{"compound": "Ga16WTe8Se31", "space_group": "Cm", "method": "HSEsol", "calculated band gap Eg [eV]": 1.25}
{"compound": "TlNiS", "space_group": "P4/nmm", "method": "DFT (r2SCAN)", "calculated band gap Eg [eV]": 0.00}